| compound | space group | system | theory | Al self-force constant (same in all directions) [eV/Å²] |
|---|---|---|---|---|
| diamond cubic silicon | Fd-3m, #227 | Al at an interstitial site (Al<sub>i</sub>), charge state +1 | r2SCAN | 8.2 |